With PBEsol, we obtain for In8 Pd1 Pt3 Zr4 (space group I4/mmm) a volume of 19 Å³/atom.